First-principles data

When electrons in Cd4ZnS5 (R3m) is calculated with r²SCAN + SOC, the maximum PF/τ at 300 K is 1.6 ×10¹⁰ W/(m K² s), the maximum PF/τ at 600 K is 4.4 ×10¹⁰ W/(m K² s) and the maximum PF/τ at 900 K is 7.9 ×10¹⁰ W/(m K² s).